Hf8C3N3S2 (space group P-3m1) by r²SCAN → states at the Fermi level per eV per atom of its element (Hf 5d) 0.41, states at the Fermi level per eV per atom of its element (C 2p) 0.15, states at the Fermi level per eV per atom of its element (N 2p) 0.063, states at the Fermi level per eV per atom of its element (S 3p) 0.050
Ca7Al10 (space group R-3m) by r²SCAN → states at the Fermi level per eV per atom of its element (Ca 3d) 0.30, states at the Fermi level per eV per atom of its element (Al 3p) 0.22
tetragonal PdSrN (space group P42/mmc) by r²SCAN → states at the Fermi level per eV per atom of its element (Sr 4d) 0.14, states at the Fermi level per eV per atom of its element (Pd 4d) 0.47, states at the Fermi level per eV per atom of its element (N 2p) 0.53
orthorhombic AgNiSc3 (space group Fmmm) by r²SCAN → states at the Fermi level per eV per atom of its element (Sc 3d) 0.96, states at the Fermi level per eV per atom of its element (Ni 3d) 0.34, states at the Fermi level per eV per atom of its element (Ag 4d) 0.062
hexagonal Zn2CoZr6 (space group P-62m) by r²SCAN → states at the Fermi level per eV per atom of its element (Zr 4d) 1.22, states at the Fermi level per eV per atom of its element (Co 3d) 0.48, states at the Fermi level per eV per atom of its element (Zn 3d) 0.026
hexagonal Fe7Ge4 (space group P-6m2) by r²SCAN → states at the Fermi level per eV per atom of its element (Fe 3d) 0.54, states at the Fermi level per eV per atom of its element (Ge 4s) 0.036, states at the Fermi level per eV per atom of its element (Ge 4p) 0.19
tetragonal Zn3WTi4 (space group P4/mmm) by r²SCAN → states at the Fermi level per eV per atom of its element (Ti 3d) 0.79, states at the Fermi level per eV per atom of its element (W 5d) 0.53, states at the Fermi level per eV per atom of its element (Zn 3d) 0.012
cubic GaCrFe2 (space group F-43m) by r²SCAN → states at the Fermi level per eV per atom of its element (Fe 3d) 0.88, states at the Fermi level per eV per atom of its element (Cr 3d) 0.99, states at the Fermi level per eV per atom of its element (Ga 4s) 0.020, states at the Fermi level per eV per atom of its element (Ga 4p) 0.20
hexagonal PbAuSb (space group P63mc) by r2SCAN+rVV10 → states at the Fermi level per eV per atom of its element (Au 5d) 0.048, states at the Fermi level per eV per atom of its element (Pb 6s) 0.009, states at the Fermi level per eV per atom of its element (Pb 6p) 0.25, states at the Fermi level per eV per atom of its element (Sb 5s) 0.034, states at the Fermi level per eV per atom of its element (Sb 5p) 0.25
monoclinic NpTl3Li2Se6 (space group C2/m) by r2SCAN+rVV10 → states at the Fermi level per eV per atom of its element (Tl 6s) 0.33, states at the Fermi level per eV per atom of its element (Tl 6p) 0.022, states at the Fermi level per eV per atom of its element (Np 6d) 0.13, states at the Fermi level per eV per atom of its element (Np 5f) 0.58, states at the Fermi level per eV per atom of its element (Se 4p) 0.34
orthorhombic PtRu2Ta3 (space group Pmma) by r²SCAN → states at the Fermi level per eV per atom of its element (Ta 5d) 0.85, states at the Fermi level per eV per atom of its element (Ru 4d) 0.56, states at the Fermi level per eV per atom of its element (Pt 5d) 0.26
orthorhombic Ti3P2 (space group Pnma) by r²SCAN → states at the Fermi level per eV per atom of its element (Ti 3d) 0.76, states at the Fermi level per eV per atom of its element (P 3p) 0.058